DFT results

PBEsol on HSE06 geometries gives an interstitial Ti atom in diamond cubic Si (Fd-3m) (charge 0, spin 1, about C3v symmetry, nucleus: Si with 4 Si at 2.35 to 2.42 Å and 1 Ti at 2.75 Å, 2.75 Å from the atom with the most spin, mean of 3 alike) (remark: the ground state is unsure) an integrated spin magnetization in the atom's Voronoi volume of 0.086 electrons. PBEsol on rescaled r2SCAN geometries gives a freestanding [10-10]-oriented nanowire, 0.79 nm in diameter, of Al3Ir (P6_3/mmc) (24 atoms/cell, cell formula Al18Ir6) (remark: this method missed its lab check on elements' work functions) an electron work function of 4.41 eV. r2SCAN molecular dynamics gives a recoiling W atom in WSe2 (2H polytype, bonded to 6 Se, 150-atom cell at 0 K, at r2SCAN+rVV10's lattice, kicked about 3° off the line of one of its bonds, towards that neighbour, 3° from pointing at a bonded neighbour, 131° from the c axis, on a line that passes 0.1 Å from the Se atom 2.5 Å ahead) (remark: not checked against measurements; from the kinematics of one head-on collision with a free atom) a minimum hydrogen ion kinetic energy to reach the recoil threshold for any stable defect of 756 eV, a minimum helium ion kinetic energy to reach the recoil threshold for any stable defect of 197 eV, a minimum boron ion kinetic energy to reach the recoil threshold for any stable defect of 78.2 eV, a minimum fluorine ion kinetic energy to reach the recoil threshold for any stable defect of 48.3 eV, a minimum argon ion kinetic energy to reach the recoil threshold for any stable defect of 28.0 eV and a minimum arsenic ion kinetic energy to reach the recoil threshold for any stable defect of 19.9 eV. rev-vdW-DF2 predicts that the band of the Al-O stretch of OH bonded to Al (mixed with the bend of OH bonded to Al; 3 modes per cell) at the reacting site before the step O-H* + Hf(NMe2)4 → O-Hf(NMe2)3* + HNMe2 on AlN(10-10) with OH and H coadsorbed one per site on all first-layer Al and N atoms respectively (0.9 nm² per periodic cell) has a bond length averaged over the stretching bonds of 1.752 Å. transition-state theory on rev-vdW-DF2//r2SCAN+rVV10 predicts that the reaction N-H* + SiH3(NEt2) → N-SiH3* + HNEt2 (first ligand exchange) on β-Si3N4(0001) terminated with 6.0 NH2 and 6.0 NH groups per nm² (A_cell = 1.50 nm²) (remark: r2SCAN+rVV10 missed its lab check on barriers) has a decadic logarithm of the unimolecular rate constant (s⁻¹) for reaction of the adsorbed complex at 100 °C of -3.0, a decadic logarithm of the unimolecular rate constant (s⁻¹) for reaction of the adsorbed complex at 200 °C of 0.1, a decadic logarithm of the unimolecular rate constant (s⁻¹) for reaction of the adsorbed complex at 300 °C of 2.1 and a decadic logarithm of the unimolecular rate constant (s⁻¹) for reaction of the adsorbed complex at 400 °C of 3.5. DFT (r2SCAN) gives B diffusion along the Σ19 (116)[1-10] symmetric tilt grain boundary in bcc Mo (remark: this method missed its lab check; may depend on the cell's width) an interstitial B migration energy along [33-1] of 3.30 eV. r2SCAN on HSE06 geometries gives a defect pair of a substitutional N impurity at the O site and a substitutional Mg impurity at the Ti site in anatase TiO2 (I4_1/amd) (charge 0, spin 1/2, about Cs symmetry, nucleus: N with 1 O at 1.36 Å and 2 Ti at 1.95 to 2.02 Å, part of the defect and with the most spin) (remark: the sign means little, as η is near 1) a ¹⁴N quadrupole coupling constant e²qQ/h of -4.92 MHz. DFT (r2SCAN) gives an O atom (of a hydroxyl; neighbours In at 2.17 Å (which has 6 O), In at 2.29 Å (5 O), In at 2.38 Å (6 O); H at 0.985 Å; 0.98 Å from the defect) at interstitial H (charge -1; as a hydroxyl; nearest metals In at 2.4 Å, Ga at 2.4 Å, In at 2.6 Å, In at 2.6 Å and In at 3.1 Å) in non-crystalline In-Ga oxide of metal composition In:Ga = 2:1 (remark: not checked against measurements; a learned potential made the glass; metals trap two of the electrons, and in HSE06 such forms are almost never as stable as charge +1; includes a lasting rearrangement of the glass; without the cell's charged background, about 0.2 eV higher per unit of positive charge; with the core hole its sign may differ) an O 1s XPS binding energy shift (initial-state approximation) referenced to the mean of all O sites in the defect-free film of 0.95 eV and an O 1s BE shift (initial state only, same atom, defective minus pristine) of 1.09 eV. LAK on r2SCAN geometries gives an O atom (bonded to 2 In and 2 Zn; 3.32 Å from the defect) at an O vacancy (charge +2; the missing O was bonded to 2 In and 1 Zn; nearest metals Zn at 2.1 Å, In at 2.4 Å, In at 2.8 Å, Zn at 3.1 Å and Zn at 3.1 Å) in amorphous mixed oxide of indium, gallium and zinc in the atomic proportions 2:1:3 (remark: such values missed their lab check; a learned potential made the glass; includes a lasting rearrangement of the glass) a ¹⁷O quadrupole coupling constant (C_Q) of 2.01 MHz. hybrid DFT (HSE06) gives S occupying a lattice site of Si with additional H near the interface between a film of Si4O5N2 and its Si(001) substrate (2.9 angstroms inside the silicon from interface 1) (remark: one site in one model; this method missed its lab check) a thermodynamic transition level ε(+1/0) relative to the Si valence band maximum of 1.07 eV. transition-state theory on HSE06-D3(BJ)//r2SCAN+rVV10 predicts that the reaction O-AlEt2* + O3 → O-AlEt(OOOEt)* (oxidant's insertion; following O-H* + AlEt3 → O-AlEt2* + C2H6; the grafted Al is bonded to one O and one OH of the surface) on α-cristobalite SiO2(101) with 4.9 Q3 silanols (single Si-OH) per nm² (in-plane supercell area 1.63 nm²) (remark: not checked against measurements; a barrierless path may exist; a lower path may exist; a spin crossing wasn't calculated; an electron probably moves on adsorption; its electronic state is in doubt; one determinant describes ozone poorly; the surface has already gained unpaired spins) has a log k (base 10, s⁻¹) referenced to the adsorbed state, T = 100 °C of 10.0, a log k (base 10, s⁻¹) referenced to the adsorbed state, T = 200 °C of 10.5, a log k (base 10, s⁻¹) referenced to the adsorbed state, T = 300 °C of 10.8 and a log k (base 10, s⁻¹) referenced to the adsorbed state, T = 400 °C of 11.0. HSE06 on r2SCAN geometries gives an O atom (bonded to 2 In and 1 Zn; 2.77 Å from the defect) at interstitial H (charge -1; as H on metal; nearest metals Zn at 1.6 Å, Ga at 1.8 Å, In at 2.8 Å, In at 3.1 Å and In at 3.3 Å) in amorphous mixed oxide of indium, gallium and zinc in the atomic proportions 2:1:2 (remark: such values missed their lab check; a learned potential made the glass; usually not the lowest form at this charge) a ¹⁷O quadrupole coupling constant (C_Q) of 5.24 MHz. HSE06+D3(BJ)//r2SCAN+rVV10 predicts that a 6-atom Mg cluster on monolayer MoTe2 (unreacted with the surface) (remark: the same calculation in r2SCAN+rVV10 missed its lab check; the program warned about an electronic state) has an E_upright/heaped − E_flat of 0.13 eV. r2SCAN-D4/SMD//B3LYP-D4 gives Si-H bond oxidation by H2SO5 in aqueous solution (Si cluster model SiH2(SiH3)-H) (3 extra explicit H2O, preassociated etchant at 1 mol/L, concerted oxidation) (remark: this method missed its lab check; the change with temperature is unreliable; B3LYP-D4 and ωB97M-V disagree, so the saddle may be misplaced) a common logarithm of the transition-state theory (TST) rate per bond per second with 1 molar pre-associated etchant at 80 °C of 0.3 and a common logarithm of the transition-state theory (TST) rate per bond per second with 1 molar pre-associated etchant at 130 °C of 1.0. DFT (r2SCAN) predicts that an O atom (bonded to 1 In and 3 Zn; 3.36 Å from the defect) at an O vacancy (charge 0; the missing O was bonded to 4 Zn; nearest metals Zn at 1.2 Å, Zn at 1.5 Å, Zn at 2.6 Å, Zn at 3.0 Å and Zn at 3.0 Å) in amorphous In-Zn oxide (In:Zn = 1:3) (remark: not checked against measurements; a learned potential made the glass; it may ionize in a larger cell; includes a lasting rearrangement of the glass; with the core hole its sign may differ) has an O 1s XPS binding energy shift (initial-state approximation) referenced to the mean of all O sites in the defect-free film of 0.01 eV and an O 1s BE shift (initial state only, same atom, defective minus pristine) of 0.01 eV. detailed balance with unit sticking on rev-vdW-DF2 gives AlH2(N(CH3)2) adsorbed on Al/Ru-terminated RuAl(110) (remark: this method missed its lab check on binding energies) a base-10 logarithm of the desorption rate constant in s⁻¹ at 200 °C of -23.6, a base-10 logarithm of the desorption rate constant in s⁻¹ at 300 °C of -16.7 and a base-10 logarithm of the desorption rate constant in s⁻¹ at 400 °C of -11.8. rev-vdW-DF2//r2SCAN+rVV10 gives the reaction Sn* + 4 F* + 3 H2O(g) → Sn vacancy + SnF(OH)3(g) + 3 HF(g) at a top Sn atom (originally bonded to 6 F) on SnF4(001) (1.65 nm² cell) (remark: r2SCAN+rVV10 missed its lab check on which materials etch) a ΔE_overall per atom removed of 3.99 eV. DFT (r2SCAN) predicts that Si_C at the C core of the vacancy-type Frank partial dislocation in SiC (P6_3mc) (4H, 1/4[0001] Burgers vector, ⟨11-20⟩ line, (0001) fault, lowest core configuration found, one defect per 12.3 Å of dislocation line) (remark: this method missed its lab check in Si) has a defect–dislocation interaction energy, attraction counted as positive, Fermi energy 0.57 eV above the valence band edge of 4.64 eV and a defect–dislocation interaction energy, attraction counted as positive, Fermi energy 1.74 eV above the valence band edge of 4.33 eV. rev-vdW-DF2 predicts that *CHOH → *HCO + *H over Rh(100) (remark: this method missed its lab check; further bonds break past the saddle) has an energy barrier for the surface reaction from the adsorbed initial state of 0.53 eV. DFT (r2SCAN) gives a defect pair of an interstitial F atom and a substitutional B impurity at the Ga site in wurtzite GaN (P6_3mc) (trigonal C_3v center, charge q = -1) a bond length r(B–F) in the defect centre of 1.365 Å and a total magnetic moment (spin contribution) of 0 Bohr magnetons. DFT (r2SCAN) gives a Ga dangling bond (backed by three N) with added NH2 near the interface of Al2SiO5 on GaN(0001) (Ga-face GaN(0001)/Al2SiO5, interface no. 1, 0.8 Å on the GaN side) (remark: one site in one model; a metastable level in HSE06; a lower structure may be missing; the passivant also bonds to other atoms; its depth differs with its charge; the same calculation in HSE06 missed its lab check) an Et − Ev (+2/+1), GaN of 0.39 eV. DD-r2SCAN gives a substitutional Ru impurity at the Cd site in zinc blende CdTe (M_tot = 0 μ_B at q = +2, M_tot = 1 μ_B at q = +1) a (+2/+1) defect level above the top of the valence band of 0.30 eV and a (+2/+1) defect level below the bottom of the conduction band of 1.50 eV. DFT (r2SCAN) predicts that a Ga atom (bonded to 5 O; to 4 O without the defect; 3.62 Å from the defect) at an O vacancy (charge +2; the missing O was bonded to 2 Ga and 1 Zn; nearest metals Ga at 1.9 Å, Ga at 2.0 Å, Zn at 2.0 Å, Zn at 3.2 Å and Ga at 3.3 Å) in amorphous Ga-Zn oxide (Ga:Zn = 2:1) (remark: such values missed their lab check; a learned potential made the glass; includes a lasting rearrangement of the glass) has a ⁷¹Ga quadrupole coupling constant (C_Q) of 12.8 MHz and an EFG asymmetry parameter η of 0.81. hybrid DFT (HSE06) gives a substitutional C impurity at the O site in tetragonal BaTiO3 (at the 2c position, 2 × Ti at ⟨d⟩ = 1.99 Å, Δμ = 0 for every species exchanged, relative to its elemental phase) (remark: the perfect host is probably unstable at 0 K; an unsure finite-size correction; not checked against measurements) a ΔHf (EF = E_VBM + Eg/2) of 2.69 eV, a thermodynamically stable charge state at EF = E_VBM + Eg/2 of 6 e and a formation energy E_f of the defect with charge +6 for a Fermi level at the top of the valence band of -7.35 eV.